First-principles data

Compound	Symmetry	System	Functional	Result
Al<sub>7</sub>Cu<sub>2</sub>Ni<sub>3</sub>Co<sub>2</sub>	Amm2, #38	-3% biaxial strain in the (010) plane, other dimensions held	r2SCAN meta-GGA	mean distance to the nearest neighbour 2.399 Å; shortest distance from Al to its first shell of neighbours 2.363 Å; longest distance from Al to its first shell of neighbours 2.903 Å
Ni<sub>7</sub>Fe<sub>6</sub>Pt	P4/mmm, #123	at 6 GPa	r2SCAN meta-GGA	density of states within about 0.4 eV of the Fermi level 0.713 states/eV per atom; spin polarisation near the Fermi level -56.31 %; largest spin moment on one atom 2.937 μB